{"compound": "m-zirconium dioxide", "system": "hafnium–hydrogen complex (Hf_Zr–H_i), charge state +1", "method": "r²SCAN", "remark": "such values missed their lab check, which had only other elements", "defect-induced change in the 3d binding energy of one zirconium atom 2.9 Å from the center of the defect (initial-state model, relative to the perfect crystal) [eV]": 0.28, "initial-state Zr 3d core-level binding-energy shift relative to the perfect crystal (single atom 3.3 Å from the defect center, lower value of the 2 inequivalent sites at that distance) [eV]": 0.17, "initial-state ΔEB(Zr 3d) w.r.t. perfect crystal (one atom at r = 3.3 Å from defect center, higher-valued of 2 site types at this r) [eV]": 0.35}